Calculated properties

SiBCNH3Cl5 (P21/m, no. 11) / r²SCAN+rVV10 / energy offset between the first and second valence bands: 0.01 eV
Sn2CaCs2S4 (C2/m, no. 12) / r²SCAN+rVV10 / energy offset between the first and second valence bands: 1.12 eV
Pb4O9P2 (P21/c, no. 14) / r²SCAN / energy offset between the first and second valence bands: 0.00 eV
BaHgP2O7 (P-1) / r²SCAN / energy offset between the first and second valence bands: 0.01 eV
V2Ba5O4S8 (Cmce, no. 64) / r²SCAN / energy offset between the first and second valence bands: 0.00 eV
Na2ZrGeS5 (Cmc21) / r²SCAN / energy offset between the first and second valence bands: 0.00 eV
BiRa2RbO5 (Immm, no. 71) / r²SCAN / energy offset between the first and second valence bands: 0.06 eV
SrMg2H6 (P4/mmm) / r²SCAN / energy offset between the first and second valence bands: 1.90 eV
CsMg3ZnP3 (Pmm2) / r²SCAN / energy offset between the first and second valence bands: 0.00 eV
Tl2MgC2O6 (R-3, no. 148) / r²SCAN+rVV10 / energy offset between the first and second valence bands: 0.94 eV
K3SbO3 (P213, no. 198) / r²SCAN / energy offset between the first and second valence bands: 0.00 eV
C18H24N4O8S2 (P-1) / r²SCAN+rVV10 / energy offset between the first and second valence bands: 0.28 eV
RuNaRbO3 (C2/c, no. 15) / r²SCAN / energy offset between the first and second valence bands: 0.36 eV
CaKCsCl4 (I4mm, no. 107) / r²SCAN+rVV10 / energy offset between the first and second valence bands: 0.00 eV
OsSb2 (Pnnm) / r²SCAN / energy offset between the first and second valence bands: 0.00 eV
ErDy2Li3S6 (C2/m, no. 12) / r²SCAN / energy offset between the first and second valence bands: 0.06 eV
Rb3GeF7 (P4/mbm, no. 127) / r²SCAN / energy offset between the first and second valence bands: 0.00 eV
SnBiLiCl6 (P-31c, no. 163) / r²SCAN+rVV10 / energy offset between the first and second valence bands: 0.29 eV
Zn2LiNaBr6 (C2/c, no. 15) / r²SCAN+rVV10 / energy offset between the first and second valence bands: 0.17 eV
C12H10CrO6 (P21) / r²SCAN+rVV10 / energy offset between the first and second valence bands: 0.00 eV
SnScNaCl6 (P-31c, no. 163) / r²SCAN+rVV10 / energy offset between the first and second valence bands: 0.56 eV
Cs2TeS3 (P21/c, no. 14) / r²SCAN+rVV10 / energy offset between the first and second valence bands: 0.00 eV
C21H14BrNO (P-1, no. 2) / r²SCAN+rVV10 / energy offset between the first and second valence bands: 0.01 eV
Cd4Te2SeS (I-42m) / r²SCAN+rVV10 / energy offset between the first and second valence bands: 0.00 eV